First-principles data

r2SCAN meta-GGA gives an extra oxygen atom in an interstitial position near the SiO2/SiC(11-20) boundary (4H polytype) (in 4H-SiC at 7.4 Å from interface 2, charge-dependent bonding: 1 C + 2 Si (+2), 4 Si (-2)) (remark: one site in one model; shallow levels aren't counted; its depth differs with its charge) a favoured charge state with the Fermi energy at the 4H-SiC VBM of 0.00 e and a q(E_F = E_C), 4H-SiC of -2 e.